Computed values

## SrNa6F8 (R-3), on the lattice of SrAg6F8
r2SCAN meta-GGA results
remark: without LO-TO splitting
ω_max(Γ): 324 cm⁻¹